Computed values

Within r²SCAN, AlSb (space group F-43m) doped with 2.7×10²⁰ cm⁻³ Zn occupying 1.56% of the Al sublattice (ordered neutral dopants, undoped-host lattice (r2SCAN+rVV10), site sym. -43m) (remark: not checked against measurements) is found to have an average distance from Zn to its nearest neighbors of 2.625 Å, a distance of Zn from the ideal lattice position of 0.00 Å and an average distance from the original host atom to its nearest neighbors before substitution of 2.667 Å.